Simulation summary

- 3C-SiC [F-43m, No. 216], Y_{Si} defect, charge state -1: PBEsol (remark: from a small supercell, whose images affect the defect strongly) separation between the yttrium atom and each of its 4 nearest carbon atoms 2.19 Å, Y–C stretching force constant for the 4 nearest C neighbors 12.5 eV/Å²